DFT results

triclinic Ag2HgGeTeSSe2 (No. 1) / hybrid DFT (HSE06) / calculated band-gap energy 0.78 eV